Computed values

Task: estimate the DFT-HSE06 result for a neutral Zr vacancy (13-fold site) in Zr6CoAs2 (space group P31m) (27-atom cell).
Answer: mean density of states in a window of roughly ±0.4 eV centred on E_F 0.665 states/eV per atom